Task: estimate the HSE06 result for Ge on Al's site next to interstitial O in α-Al2O3 (R-3c) (charge 0, spin 1/2, about C1 symmetry, nucleus: Al with 6 O at 1.82 to 2.13 Å, 1.85 Å from the atom with the most spin) (remark: this charge is never the stable one).
Answer: ²⁷Al nuclear quadrupole coupling constant (NQCC) -9.03 MHz, asymmetry parameter η 0.88, spin-up minus spin-down electron count in the atom's Voronoi cell -0.005 electrons, s-orbital spin population in the atom's PAW sphere -0.002 electrons, integrated p spin density inside the atomic PAW sphere -0.003 electrons and d-orbital spin population in the atom's PAW sphere -0.001 electrons

Task: estimate the HSE06 result for the N–Y complex (Nᵢ–Y(Al)) in aluminum nitride (charge 0, spin 1/2, about Cs symmetry, nucleus: Al with 4 N at 1.90 to 1.92 Å, 2.96 Å from the atom with the most spin).
Answer: ²⁷Al nuclear quadrupole coupling constant (NQCC) 2.18 MHz, asymmetry parameter η 0.89 and spin-up minus spin-down electron count in the atom's Voronoi cell -0.002 electrons